Calculated properties

PbSnTeO6 (P-31c); r2SCAN meta-GGA; effective mass of electrons in the (001) plane: 0.42 m0; me* along c: 0.57 m0